Simulation summary

- rhombohedral Bi [No. 166], at a pressure of 1.5 GPa: SevenNet-l3i5 (machine-learned potential) lowest optical-branch frequency at the BZ center (negative for an imaginary mode) 64.05 1/cm
- MgCu2SiSe4 [Pmn21], -3% uniaxial strain along [100]: revTPSS electron effective mass m* 0.15 m0
- Co₂NCl [No. 115]: GGA-PBE bulk modulus B 104 GPa
- TiRuO₃ [No. 161], at a pressure of 5 GPa: r²SCAN electron effective mass m* 1.34 m0